* FeScAs2O8 (#10): HSE06 narrowing of the HSE06 gap on aligning the spins 0.75 eV, HSE06 gap with parallel spins 2.02 eV
* K2LiCrF6 (#225): HSE06 narrowing of the HSE06 gap on aligning the spins 0.09 eV, HSE06 gap with parallel spins 5.83 eV
* LiCrS2 (#164): HSE06 narrowing of the HSE06 gap on aligning the spins 0.26 eV, HSE06 gap with parallel spins 2.19 eV
* FeSnF6 (#2): HSE06 narrowing of the HSE06 gap on aligning the spins 0.13 eV, HSE06 gap with parallel spins 2.39 eV
* MnF3 (#15): HSE06 narrowing of the HSE06 gap on aligning the spins 0.95 eV, HSE06 gap with parallel spins 2.38 eV
* TbMnO4 (#141): HSE06 (remark: 4f levels left out) narrowing of the HSE06 gap on aligning the spins 0.66 eV, HSE06 gap with parallel spins 2.47 eV
* Ca3MnS4 (#65): HSE06 narrowing of the HSE06 gap on aligning the spins 0.35 eV, HSE06 gap with parallel spins 2.81 eV
* Ni3(BO3)2 (#58): HSE06 narrowing of the HSE06 gap on aligning the spins 0.76 eV, HSE06 gap with parallel spins 4.14 eV
* BiMnO2Br (#99): HSE06 narrowing of the HSE06 gap on aligning the spins 0.54 eV, HSE06 gap with parallel spins 1.46 eV
* Rb2FeAuF6 (Fm-3m): HSE06 narrowing of the HSE06 gap on aligning the spins 0.16 eV, HSE06 gap with parallel spins 2.77 eV
* cubic CsMnF3: HSE06 narrowing of the HSE06 gap on aligning the spins 1.42 eV, HSE06 gap with parallel spins 4.66 eV
* calcite-type CrBO3: HSE06 narrowing of the HSE06 gap on aligning the spins 0.26 eV, HSE06 gap with parallel spins 4.24 eV
* Li2Ni3F8 (#53): HSE06 narrowing of the HSE06 gap on aligning the spins 0.51 eV, HSE06 gap with parallel spins 4.97 eV
* CsMnF5 (#71): HSE06 narrowing of the HSE06 gap on aligning the spins 0.85 eV, HSE06 gap with parallel spins 3.05 eV
* MnIBr (#156): HSE06 narrowing of the HSE06 gap on aligning the spins 0.61 eV, HSE06 gap with parallel spins 3.17 eV
* rock-salt MnO (Fm-3m): HSE06 narrowing of the HSE06 gap on aligning the spins 1.65 eV, HSE06 gap with parallel spins 1.25 eV
* MgNiO2 (R-3m): HSE06 narrowing of the HSE06 gap on aligning the spins 0.29 eV, HSE06 gap with parallel spins 4.84 eV
* MnBr2 (#58): HSE06 narrowing of the HSE06 gap on aligning the spins 0.32 eV, HSE06 gap with parallel spins 3.70 eV
* Li2MnS2 (P-3m1): HSE06 narrowing of the HSE06 gap on aligning the spins 0.49 eV, HSE06 gap with parallel spins 3.13 eV
* KFe(SeO4)2 (#12): HSE06 narrowing of the HSE06 gap on aligning the spins 0.36 eV, HSE06 gap with parallel spins 3.49 eV
* Rb2LiFeF6 (#225): HSE06 narrowing of the HSE06 gap on aligning the spins 0.00 eV, HSE06 gap with parallel spins 5.15 eV
* calcite-type VBO3 (R-3c): HSE06 narrowing of the HSE06 gap on aligning the spins 0.18 eV, HSE06 gap with parallel spins 2.81 eV
* Rb2NaCrF6 (Fm-3m): HSE06 narrowing of the HSE06 gap on aligning the spins 0.16 eV, HSE06 gap with parallel spins 5.84 eV
* FePO4 (Cmcm): HSE06 narrowing of the HSE06 gap on aligning the spins 0.83 eV, HSE06 gap with parallel spins 2.56 eV
* HgAlCrS4 (Imma): HSE06 narrowing of the HSE06 gap on aligning the spins 0.47 eV, HSE06 gap with parallel spins 1.57 eV
* MnCl2 (#58): HSE06 narrowing of the HSE06 gap on aligning the spins 0.48 eV, HSE06 gap with parallel spins 4.30 eV
* NaSrFeF6 (#19): HSE06 narrowing of the HSE06 gap on aligning the spins 0.04 eV, HSE06 gap with parallel spins 5.34 eV
* MnHfF6 (#148): HSE06 narrowing of the HSE06 gap on aligning the spins 0.28 eV, HSE06 gap with parallel spins 5.95 eV
* Cs2KFeF6 (#123): HSE06 narrowing of the HSE06 gap on aligning the spins 0.31 eV, HSE06 gap with parallel spins 3.56 eV
* LiLa2FeO6 (#148): HSE06 narrowing of the HSE06 gap on aligning the spins 0.18 eV, HSE06 gap with parallel spins 2.49 eV
* cubic perovskite TlMnCl3 (#221): HSE06 narrowing of the HSE06 gap on aligning the spins 1.35 eV, HSE06 gap with parallel spins 3.64 eV
* Na3MnF6 (#14): HSE06 narrowing of the HSE06 gap on aligning the spins 0.06 eV, HSE06 gap with parallel spins 3.60 eV